Computed values

At the r²SCAN+rVV10 level, H₂O on unpassivated, bare Re(0001) (undissociated, 0.95 molecules/nm²) shows a shortest bond length between an O atom of the adsorbate and an Re atom of the surface of 2.32 Å and a largest Δr(O–H) upon adsorption of 0.009 Å.